Calculated properties

1. bare (0001)-oriented ruthenium surface, surface Ru atom (bonded to 9 Ru, and to C of the adsorbate; level with the adsorbate-free surface's top heavy atom) beside intact adsorbed CF3, surface coverage 0.99 nm⁻²: r2SCAN on r2SCAN+rVV10 geometries ground-state QTAIM charge of Ru 0.07 e, atoms-in-molecules (AIM) charge on Ru with the core vacancy present and its charge counted -0.24 e